First-principles data

r2SCAN ΔSCF on r2SCAN+rVV10 geometries predicts that a surface Ti atom (bonded to 4 O, and to O of the adsorbate; 1.5 Å below the adsorbate-free surface's top heavy atom) beside reacted acetone (turned into C3H7O2 (with OH from the slab, on Ti)) on hydroxylated anatase TiO2(001), with 4.7 terminal OH per nm² (coverage 0.78 per nm²) (remark: the real surface's full reconstruction is left out; its calibration, in a metal, may not carry over; other products may be lower; less sure for a transition metal in a compound) has a Ti 2p3/2 BE (vs. E$_{vac}$ of the adsorbate-free surface, one-point calibration to experiment) of 463.12 eV.